Simulation summary

clean W(110), (dimethylamino)trimethylsilane adsorbed, 1.13 nm² cell | transition-state theory on rev-vdW-DF2//r²SCAN+rVV10 (remark: this method missed its lab check on desorption) | E_a(molecular desorption, 250 °C) in the Arrhenius rate law 1.06 eV | decadic logarithm of the molecular desorption rate constant in s⁻¹ at 150 °C 6.4 | decadic logarithm of the molecular desorption rate constant in s⁻¹ at 250 °C 8.8 | decadic logarithm of the molecular desorption rate constant in s⁻¹ at 350 °C 10.5 | decadic logarithm of the molecular desorption rate constant in s⁻¹ at 450 °C 11.6
O on an outer site of N in free-standing monolayer MoSi2N4 | r²SCAN+rVV10 (remark: depends on the cell's size; not checked against measurements) | formation energy when neutral (from O2 gas and N2 gas) 0.21 eV